1. HT-TiPtGe, +3% shear strain between [001] and [100]: MACE-MPA-0 (machine-learned potential) elastic strain energy 3.608 meV per atom, shear stress τ 2.412 GPa
2. CuBS2 [P21], +1.5% uniaxial strain along [001], other dimensions held: r2SCAN elastic strain energy 1.576 meV per atom, uniaxial stress σ (positive in tension) 2.340 GPa
3. Li2AgAsSeS3 [Cm, No. 8], -2.4% biaxial strain in the (100) plane: PBEsol elastic strain energy 5.163 meV per atom, average of the two in-plane principal stresses (tension taken as positive) -1.506 GPa
4. CrFe5Al2 [I4/mmm], -1.2% uniaxial strain along [001]: LDA elastic strain energy 0.901 meV per atom, uniaxial stress σ (positive in tension) -2.308 GPa
5. Ba2PbTe3 [P-3m1, No. 164], +1% biaxial strain in the (0001) plane: PET-MAD-S 1.6 (machine-learned potential) elastic strain energy 1.184 meV per atom, average of the two in-plane principal stresses (tension taken as positive) 0.464 GPa
6. In2Ga3As5 [Imm2, No. 44], +1% biaxial strain in the (001) plane: WC elastic strain energy 1.429 meV per atom, average of the two in-plane principal stresses (tension taken as positive) 0.885 GPa
7. chalcopyrite AgGaS2 [I-42d], +2% uniaxial strain along [100]: SOGGA11 elastic strain energy -10.51 meV per atom, uniaxial stress σ (positive in tension) 0.394 GPa
8. Bi2Ir2O7 [Fd-3m, No. 227], +0.8% uniaxial strain along [111]: PET-MAD-S 1.6 (machine-learned potential) elastic strain energy 0.660 meV per atom, uniaxial stress σ (positive in tension) 1.999 GPa
9. Ba2SrTi3O9 [Cm, No. 8], +3% shear strain between [001] and [100]: rigid-ion Morse (force field) (remark: doubtful) elastic strain energy 4.511 meV per atom, shear stress τ 3.834 GPa